Compound & Case & Method & Remark & log10(k$_{rev}$/s⁻¹) at 300 °C, per site at unit coverages \\
\hline
reaction Ru(cyclo[CH2CHCHCHCHCH])(PhEt)* → Ru(PhEt)* + cyclo[CH2CHCHCHCHCH]* on Ru(10-11) & PhEt: ethylbenzene & harmonic transition-state theory on optB88-vdW//rev-vdW-DF2 & the same calculation in rev-vdW-DF2 missed its lab check on barriers; the saddle is mainly another motion than the bond's breaking & 8.1 \\